Crystal, Symmetry, System, Functional, Remark, Result
ScHf2Zr4(11-20) surface, "R-3m, No. 166", 6.4 Å thick layer, PBEsol, -, surface energy σ 1.78 J/m2
beta-sodium azide, -, "neutral Na-site vacancy, 32 atoms per supercell", LDA, "doubtful: the moment doesn't fit the electron count, so bands are partly filled on this k-mesh", total magnetization of the cell 0.895 μB; highest spin moment of any atom 0.066 μB
ordered Mg2RhSn0.5Ge0.5(11-20) surface, "P-6m2, No. 187", 11.0 Å thick layer, HISS, doubtful: it includes the strain energy of another functional's geometry, surface energy σ 1.18 J/m2
MgZn5S3Te3, "P3m1, No. 156", "neutral Te-site vacancy (site 3 of 3), 36 atoms per supercell, pure elements as reference", r²SCAN+D3(BJ)-ATM, -, defect formation enthalpy ΔHf 2.51 eV
Nb5AlSn2(101) surface, "I4/mcm, No. 140", 4.6 Å thick layer, PBEsol, -, surface energy σ 1.89 J/m2
ordered In0.8Al0.2P0.6Sb0.4, "I-4m2, No. 119", -, PBEsol, doubtful: the gap is so narrow that the bands may be inverted, me* 0.03 m_0
Ag3Cu(11-20) surface, "R-3m, No. 166", 7.0 Å thick layer, EAM (force field), -, surface energy σ 1.03 J/m2
ordered La7In0.5Al0.5, "P4/mmm, No. 123", "neutral O in an interstitial position, 32 atoms per supercell, pure elements as reference", SOGGA, doubtful: it includes the strain energy of another functional's geometry, defect formation enthalpy ΔHf -5.52 eV